| compound | space group | system | theory | remark | result |
|---|---|---|---|---|---|
| Ga2AlBN4 | P-42m | neutral Ga vacancy, 32-atom cell | HSE06 | doubtful | calculated gap between filled and empty levels 1.045 eV |
| MgAg<sub>2</sub>GeSe<sub>4</sub> | I-4, No. 82 | - | HSE06 | - | mean electron effective mass 0.15 m_e |
| SnZnS<sub>2</sub> | Cm, No. 8 | 2D sheet, number of layers: 3 | rVV10 | - | hole mass (harmonic mean over directions) 4.085 m_e |
| Ti<sub>3</sub>SiO<sub>8</sub> | P2/m, No. 10 | neutral V<sub>Ti</sub> defect (site 1 of 2), pure-element reservoirs, 48-atom supercell | MACE-MPA-0 (machine-learned potential) | - | formation energy 12.77 eV |
| Ti5Sb3 | P63/mcm | Sc substituting for Ti (8-fold site), 1 in 20 | PBEsol | - | density of states within about 0.4 eV of the Fermi level 1.035 states/eV per atom; spin polarisation near the Fermi level 3.93 %; net spin moment of the cell 2.638 μB; largest spin moment on one atom 0.184 μB |
| NaAg<sub>2</sub>Cl<sub>3</sub> | I4/mmm, No. 139 | - | PET-OMat-S+D3(BJ) (machine-learned potential) | - | shear modulus (Hill average) 11.68 GPa; Young's modulus (Hill average) 32.10 GPa; elastic constant C11 57.25 GPa; elastic constant C12 39.70 GPa; elastic constant C13 30.20 GPa; elastic constant C33 68.89 GPa |
| rutile IrO<sub>2</sub>(101) surface | - | film thickness 10.3 Å | r2SCAN | - | density of states within about 0.2 eV of the Fermi level 0.509 states/eV per atom |
| NbVO5 | P21/m | (010) surface, 7.4 Å film | HSE06 | - | calculated smallest direct gap 3.632 eV |
| TiWB<sub>2</sub>(110) surface | Amm2, No. 38 | film thickness 4.4 Å | r2SCAN | - | density of states within about 0.2 eV of the Fermi level 0.611 states/eV per atom |
| TiTa<sub>4</sub>Mn<sub>5</sub>(110) surface | P4/mmm, No. 123 | film thickness 6.4 Å | PBEsol | - | net magnetic moment 0.42 μB/atom |
| ZrBrCl | - | 2D sheet | SG4 | - | electron affinity 3.74 eV |
| SrCuGe | P-6m2 | (11-20) surface, 12.5 Å film | PBEsol | - | calculated band gap 0.00 eV |
| TiV2Pt9 | P4/mmm | Zr substituting for V, 1 in 8 | r2SCAN | - | density of states within about 0.4 eV of the Fermi level 0.660 states/eV per atom; spin polarisation near the Fermi level 47.70 %; net spin moment of the cell 10.74 μB; largest spin moment on one atom 1.870 μB |
| Sn3Ge3N8 | Imm2 | - | HSE06 | - | volume 11.4 Å³/atom |
| Pt<sub>2</sub>PdNi<sub>6</sub> | P4<sub>2</sub>/mnm, No. 136 | - | optPBE-vdW | - | density of states within about 0.4 eV of the Fermi level 1.468 states/eV per atom; spin polarisation near the Fermi level -50.35 %; largest spin moment on one atom 0.699 μB |
| Co<sub>4</sub>Ru<sub>2</sub>NiPdCu<sub>6</sub> | Amm2, No. 38 | - | r2SCAN+rVV10 | - | net magnetic moment 0.62 μB/atom |
| BaIr2As2 | I4/mmm | (100) surface, 8.1 Å film | r2SCAN | - | surface energy 0.82 J/m2 |
| Hf<sub>6</sub>ZnSn<sub>2</sub> | - | (10-10) surface slab, thickness t ≈ 13 Å (ordered-cell indices), In substitution at the outermost Sn sites | r2SCAN | doubtful: the average over energy may be far from the value at the Fermi level itself, and can even change the other way | density of states within about 0.2 eV of the Fermi level 1.141 states/eV per atom |
| Bi<sub>4</sub>Sb<sub>2</sub>SeTe<sub>8</sub> | - | neutral V<sub>Bi</sub> defect (next to 2 Se and 4 Te) in a sheet, 30 atoms/cell | HSE06 | doubtful: the cell, or its vacuum, may be too small for this result | work function 5.55 eV |
| ordered Cd<sub>0.8</sub>Zn<sub>0.2</sub>S<sub>0.2</sub>Te<sub>0.8</sub> | Cm, No. 8 | Bi<sub>Te</sub> defect (site 2 of 4), on 1 of 12 sublattice sites | LDA | doubtful: it includes the strain energy of another functional's geometry | substitution energy 1.76 eV |
| YInO3 | P63cm | P substituting for O (site 3 of 4), 1 in 18 | PBEsol+SOC | - | net spin moment of the cell 1.002 μB; largest spin moment on one atom 0.303 μB; largest orbital moment on one atom, in size 0.001 μB |
| MoAl5 | P6322 | In substituting for Mo, 1 in 8 | HSE06 | - | density of states within about 0.4 eV of the Fermi level 0.231 states/eV per atom |
| ordered Mg<sub>0.25</sub>Zn<sub>0.625</sub>Cd<sub>0.125</sub>Se | I-4m2, No. 119 | far configuration | r2SCAN+D4 | - | interaction energy of the pair (negative for attraction) -0.033 eV |
| V<sub>3</sub>Si<sub>2</sub>(100) surface | P4/mbm, No. 127 | film thickness 9.5 Å | PBEsol | - | density of states within about 0.2 eV of the Fermi level 0.839 states/eV per atom |